Calculated properties

[scalar-relativistic Hartree-Fock] an isolated pair of neutral Ti and Ni atoms, lowest electronic state found, head-on collision, by centre-of-mass energy (remark: not checked against measurements): minimum internuclear distance at a collision energy of 10 eV = 1.520 Å, minimum internuclear distance at a collision energy of 30 eV = 1.180 Å, minimum internuclear distance at a collision energy of 100 eV = 0.916 Å, minimum internuclear distance at a collision energy of 300 eV = 0.701 Å, minimum internuclear distance at a collision energy of 1000 eV = 0.512 Å, minimum internuclear distance at a collision energy of 3000 eV = 0.3494 Å
[scalar-relativistic PBE0] pair of neutral Hg and Bi atoms in vacuum, lowest state found, head-on (180° c.m. scattering), c.m. energies (remark: not checked against measurements): minimum internuclear distance at a collision energy of 300 eV = 1.081 Å, minimum internuclear distance at a collision energy of 1000 eV = 0.819 Å, minimum internuclear distance at a collision energy of 3000 eV = 0.611 Å